PbGe2Cl6 in C2/m, -1% uniaxial strain parallel to [100]; r²SCAN; hole mass (harmonic mean over directions): 2.529 m_e
ZnBr3 in C2, lattice fixed to that of CdBr3; GGA-PBEsol; hole mass (harmonic mean over directions): 2.411 m_e; shear modulus (Hill average): 2.60 GPa; Young's modulus (Hill average): 5.40 GPa; Poisson's ratio (Hill average): 0.038
Cs2CuAuCl2Br4 in I4/mmm; LDA; hole mass (harmonic mean over directions): 0.419 m_e
Rb2UO4 (rubidium monouranate) in Cmmm; GGA-PBEsol; hole mass (harmonic mean over directions): 3.116 m_e; shear modulus (Hill average): 21.80 GPa; Young's modulus (Hill average): 54.92 GPa; Poisson's ratio (Hill average): 0.260; longitudinal speed of sound in a polycrystal: 3.736 km/s
C4H5BrClN3 in P-1; TASK (remark: doubtful); hole mass (harmonic mean over directions): 2.153 m_e
C2H9N11O8 in C2/c, at a pressure of 1 GPa; r2SCAN+rVV10; hole mass (harmonic mean over directions): 4.573 m_e
Pb2GeSe4 in P2_1/m, lattice fixed to that of Ba2GeSe4; r²SCAN (remark: doubtful); hole mass (harmonic mean over directions): 0.556 m_e
C12H14Cl4N4O2Pt in P-1, at a pressure of 1.5 GPa; HSE06+D3(BJ) (remark: doubtful); hole mass (harmonic mean over directions): 3.908 m_e
Sn3TeSe5 in R3; LAK; hole mass (harmonic mean over directions): 0.725 m_e
B7NP6 in I-4m2, -1.5% (001) biaxial strain; GGA-PBEsol; hole mass (harmonic mean over directions): 0.304 m_e; energy relative to the unstrained cell: 6.453 meV/atom; mean in-plane stress, positive in tension: -6.455 GPa
MgCd2Hg2S5 in R3m, at a pressure of 2 GPa; GGA-PBEsol; hole mass (harmonic mean over directions): 0.195 m_e
HfGeO4 (hafnium germanate) in Pmmn, lattice fixed to that of HfTiO4; r²SCAN (remark: doubtful); hole mass (harmonic mean over directions): 2.104 m_e
C28H12F4N4O2S2 in P-1, at 3 GPa; r2SCAN+D4 (remark: doubtful); hole mass (harmonic mean over directions): 0.983 m_e
H8Zn3P2O12 in P2_1/c; GGA-PBEsol (remark: doubtful); hole mass (harmonic mean over directions): 5.018 m_e
ZrTiO4 (zirconium titanate) in I4_1md; PBEsol+U; hole mass (harmonic mean over directions): 1.995 m_e
ZnCdH4F8 in F222; r²SCAN (remark: doubtful: two programs disagree under PBEsol); hole mass (harmonic mean over directions): 2.767 m_e
SrGaTaO5 in C2/c; GGA-PBEsol; hole mass (harmonic mean over directions): 2.492 m_e
tetragonal yttrium orthoniobate in I4_1/a, +1% (001) biaxial strain; GGA-PBEsol (remark: doubtful); hole mass (harmonic mean over directions): 2.002 m_e
B8 barium monoxide, -3% (10-10) biaxial strain; r2SCAN+D4 (remark: doubtful); hole mass (harmonic mean over directions): 0.940 m_e
C10H6Se2 in P-1, at a pressure of 0.5 GPa; r2SCAN+rVV10; hole mass (harmonic mean over directions): 1.811 m_e
C10H24Cu2N4O8 in P-1, at a pressure of 2 GPa; HSE06+D3(BJ) (remark: not the ground state; doubtful); hole mass (harmonic mean over directions): 2.227 m_e
Cd4SSe2Te in P-4m2, -1% uniaxial strain parallel to [001]; r²SCAN; hole mass (harmonic mean over directions): 0.257 m_e; energy relative to the unstrained cell: 0.232 meV/atom; uniaxial stress, positive in tension: -0.219 GPa
HgZrF6 in P-31c; r²SCAN (remark: doubtful); hole mass (harmonic mean over directions): 2.156 m_e
Mg3La2LuN3O3 in C2/m; r2SCAN+D3(BJ) (remark: doubtful); hole mass (harmonic mean over directions): 0.931 m_e